Zr3AlC (#63), dilute Hf impurity by r2SCAN → E_sol(Hf) -0.02 eV, enthalpy of solution of Hf at saturation 0.08 eV, Hf-induced volume change per dopant atom -1.4 Å³